First-principles data

Task: estimate the r²SCAN+rVV10 result for Cs2NaGaP2 [Ibam].
Answer: net magnetic moment μ 0.00 μ_B/atom

Task: estimate the r²SCAN+rVV10 result for Cs2NaMoCl6 double perovskite [Fm-3m].
Answer: net magnetic moment μ 0.00 μ_B/atom

Task: estimate the r²SCAN+U result for FeV2SbO8 [P1] (remark: the magnetic order is undecided).
Answer: net magnetic moment μ 0.25 μ_B/atom

Task: estimate the r2SCAN meta-GGA result for type-I clathrate Ba4Ni3Ge20.
Answer: net magnetic moment μ 0.00 μ_B/atom

Q: What does r2SCAN meta-GGA give for Rb2BeMnF6 [Fm-3m]?
A: The net magnetic moment μ is 0.00 μ_B/atom.

Task: estimate the r2SCAN meta-GGA result for FeTiN2 [R-3m].
Answer: net magnetic moment μ 0.00 μ_B/atom

Task: estimate the r2SCAN meta-GGA result for MgGaAlO4 [Imma].
Answer: net magnetic moment μ 0.00 μ_B/atom

Q: What does DFT (PBE) give for RbGd2F7 [Aem2]?
A: The net magnetic moment μ is 1.40 μ_B/atom.